Co₅Ni₃ (space group Cmmm), substitutional platinum impurity at the cobalt site (Pt_Co) (site 1 of 3), substitution level 1/20
functional: r²SCAN
a: 6.969 Å
b: 7.152 Å
c: 3.475 Å
⟨d⟩ from the doped site to its 12 NNs: 2.544 Å
relative variation of the volume per atom: 1.681 %

AsBeGeP (space group I2₁2₁2₁), substitutional carbon impurity at the phosphorus site (C_P), substitution level 1/16
functional: r²SCAN
a: 5.248 Å
b: 5.276 Å
c: 10.57 Å
⟨d⟩ from the doped site to its 4 NNs: 1.913 Å
relative variation of the volume per atom: -1.631 %

CdPb₃S₂Se₂ (space group R3m), substitutional phosphorus impurity at the sulfur site (P_S) (next to 3 Cd and 3 Pb), substitution level 1/8
functional: r²SCAN
a: 4.194 Å
c: 41.30 Å
⟨d⟩ from the doped site to its 6 NNs: 2.840 Å
relative variation of the volume per atom: -0.411 %

Cu3SbSe4 (space group I-42m), Ir substituting for Sb, 1 in 4
functional: r²SCAN
a: 5.614 Å
c: 11.21 Å
⟨d⟩ from the doped site to its 4 NNs: 2.377 Å
relative variation of the volume per atom: -2.486 %